Simulation summary

SiGe (F-43m) with C on 0.926% of the Ge sites (2.2×10²⁰ cm⁻³) (ordered alloy, periodic array of neutral dopants, at the undoped r2SCAN lattice, site symmetry -43m) was studied in DFT-r2SCAN (remark: not checked against measurements), where its mean NN distance d_NN of C equals 2.022 Å, its displacement of the C atom from its ideal lattice site equals 0.00 Å and its mean nearest-neighbour distance at the substitution site in the pristine host equals 2.402 Å.

Within DFT-r2SCAN, InAs:C (F-43m, N_C = 5.6×10²⁰ cm⁻³, 3.12% of In sites) (neutral impurity centers of point symmetry -43m, periodically repeated, lattice vectors from the r2SCAN+rVV10 pristine crystal) (remark: not checked against measurements) is found to have a mean NN distance d_NN of C of 2.145 Å, a displacement of the C atom from its ideal lattice site of 0.00 Å and a mean nearest-neighbour distance at the substitution site in the pristine host of 2.634 Å.

Within DFT-r2SCAN, heavily C-doped Si₃Ge (P-4m2) with 2.08% substitution on the Si sublattice (7.5×10²⁰ cm⁻³) (ordered alloy, periodic array of neutral dopants, site beside 4 Si, at the undoped r2SCAN lattice, site symmetry -42m) (remark: not checked against measurements; another form is close in energy, and other methods may prefer it) is found to have a mean NN distance d_NN of C of 2.026 Å, a displacement of the C atom from its ideal lattice site of 0.00 Å, a mean nearest-neighbour distance at the substitution site in the pristine host of 2.362 Å, an average linear lattice expansion if the cell were free to relax of -0.629 %, a lattice strain Δc/c₀ at zero stress of -0.620 % and a linear strain transverse to c on releasing the cell constraint of -0.634 %.

Si (Fd-3m) with C on 0.781% of the Si sites (3.9×10²⁰ cm⁻³) (periodic array of neutral dopants, at the undoped r2SCAN lattice, site symmetry -43m) was studied in DFT-r2SCAN (remark: not checked against measurements), where its mean NN distance d_NN of C equals 2.029 Å, its displacement of the C atom from its ideal lattice site equals 0.00 Å and its mean nearest-neighbour distance at the substitution site in the pristine host equals 2.357 Å.